{"compound": "Mo6C5", "space_group": "C2/m", "method": "SevenNet-0 (machine-learned potential)", "volume [Å³/atom]": 11.3}
{"compound": "GaYN2", "space_group": "I41/amd", "method": "DFT-PBEsol", "hole mass (harmonic mean over directions) [m_e]": 0.525}